Calculated properties

* amorphous In-Sb oxide (In:Sb = 5:1): r²SCAN (remark: a learned potential made the glass; not checked against measurements) fraction of Sb with CN = 5 8 %, fraction of Sb with CN = 6 92 %